DFT results

Crystal, Space group, Case, Functional, Remark, Result
amorphous oxide of In and Ga in the atomic ratio 1:5, -, "O atom (bonded to 1 In and 2 Ga; 1.75 Å from the defect) at an O vacancy (charge +2; the missing O was bonded to 3 Ga; nearest metals Ga at 1.6 Å, Ga at 2.4 Å, Ga at 3.1 Å, In at 3.3 Å and Ga at 3.6 Å)", HSE06 on r²SCAN geometries, such values missed their lab check; a learned potential made the glass; includes a lasting rearrangement of the glass, quadrupole coupling C_Q of ¹⁷O 5.53 MHz
amorphous oxide of Ga and Zn in the atomic ratio 1:1, -, "Ga atom (bonded to 4 O; 2.86 Å from the defect) at an O vacancy holding two H (charge +2; as one H on metal and a hydroxyl; the missing O was bonded to 2 Ga and 1 Zn; nearest metals Ga at 1.8 Å, Zn at 2.2 Å, Ga at 2.9 Å, Zn at 3.1 Å and Ga at 3.2 Å)", LAK on r²SCAN geometries, such values missed their lab check; a learned potential made the glass, quadrupole coupling C_Q of ⁷¹Ga -25.8 MHz
AlH3(N(CH3)3) on NiAl(110) (Al/Ni termination) pre-covered by 2.1 PF3 per nm², -, 0.94 nm² of surface per periodic cell, RPBE//rev-vdW-DF2, the same calculation in rev-vdW-DF2 missed its lab check on clean surfaces, adsorption energy (negative if bound) -0.96 eV; change in adsorption energy from the clean surface (positive if weaker) 0.09 eV
amorphous oxide of Ga and Zn in the atomic ratio 2:1, -, "Ga atom (bonded to 4 O; 3.15 Å from the defect) at an O vacancy holding one H (charge -1; as H on metal; the missing O was bonded to 2 Ga and 1 Zn; nearest metals Ga at 1.7 Å, Zn at 2.0 Å, Ga at 2.5 Å, Zn at 3.0 Å and Ga at 3.1 Å)", DFT (r2SCAN), "not checked against measurements; a learned potential made the glass; metals trap two of the electrons; without the cell's charged background, about 0.2 eV higher per unit of positive charge; with the core hole its sign may differ", initial-state Ga 1s binding-energy shift (relative to its element's mean in the defect-free film) -0.06 eV; initial-state Ga 1s binding-energy shift (relative to the same atom without the defect) 0.14 eV
rhombohedral lanthanum aluminium oxide, "R-3c, No. 167", "Mg substitutional on Al complexed with a F substitutional on O (Mg(Al)–F(O)), energetically preferred configuration in each charge state", DD-r²SCAN, "rough, as the host's stress is far from linear; the supercell may bias an open shell's anisotropy; not checked against measurements", "lowest principal value of the elastic dipole (positive if it expands the crystal) (charge +2, Fermi level at the valence band top) 4.7 eV; middle principal value of the elastic dipole (positive if it expands the crystal) (charge +2, Fermi level at the valence band top) 11.8 eV; highest principal value of the elastic dipole (positive if it expands the crystal) (charge +2, Fermi level at the valence band top) 18.1 eV"
pristine (111) facet of Au, -, "ordered monolayer of the carboxylic acid C11H5F17O2 (R-COOH → RCOO* + ½ H2, R = 1H,1H,2H,2H-perfluorodecyl), areal density 2.29 nm⁻², 1-molecule supercell", BEEF-vdW on rev-vdW-DF2 geometries, not checked against measurements; without the herringbone reconstruction, "reaction energy per molecule (from the uncoated surface and the gas, negative if favourable) -0.27 eV; work function of the uncoated surface 5.38 eV"
β-trisilicon tetranitride, -, "N monovacancy complexed with an O substitutional on N (V(N)–O(N)), first N site 3-coordinate by Si, mean 1.73 Å, second N site 3-coordinate by Si, mean 1.74 Å, spin-only moments 0 μB (charge +2) and 1 μB (charge +1), charge +2 in a higher-lying local minimum", DFT (r2SCAN), one charge is never the lowest (negative U); the pair isn't bound at some charges; such energies were too low in their lab check, vertical emission energy if radiative (electron capture at charge +2) 2.32 eV; vertical photoionization energy (hole release from charge +2) 2.67 eV
regular near-interface Si–Si bond in SiO2/Si(001) model 3, -, "1.6 Å into the Si from interface 1, total charge 0, reaction: Si-Si + NH3 → Si-NH2 + H-Si", RPBE, "one path at one site in one model; more than one step, with one saddle converged; not checked against measurements", energy of the transition state relative to the neutral site alone and NH3 in the gas 3.43 eV